Computed values

Crystal	Symmetry	Theory	Range-separation parameter μ [Å⁻¹]
Zr3SnO8	P1	a fit to the RPA's screening (on r2SCAN's bands)	1.46
AgZn2InTe4	I-42m	a fit to the RPA's screening (on r2SCAN's bands)	1.15
Li2SiO3	Cmc21	a fit to the RPA's screening (on r2SCAN's bands)	1.41
ErSF	P4/nmm	a fit to the RPA's screening (on r2SCAN's bands)	1.39
pyrochlore indium digermanate	-	a fit to the RPA's screening (on r2SCAN's bands)	1.47
BeCN2	I-4m2	a fit to the RPA's screening (on r2SCAN's bands)	1.41
Ba2HfO4	I4/mmm	a fit to the RPA's screening (on r2SCAN's bands)	1.40
monoclinic Sr₃La₄O₉	Cc	a fit to the RPA's screening (on r2SCAN's bands)	1.38
tetragonal Cu₂MgSiSe₄	I4̄	a fit to the RPA's screening (on r2SCAN's bands)	1.22
Na2AgSc3Se6	P-31m	a fit to the RPA's screening (on r2SCAN's bands)	1.24
trigonal CaMg₂Bi₂	P3̄m1	a fit to the RPA's screening (on r2SCAN's bands)	1.11
orthorhombic GaAl₄Sb₅	Imm2	a fit to the RPA's screening (on r2SCAN's bands)	1.13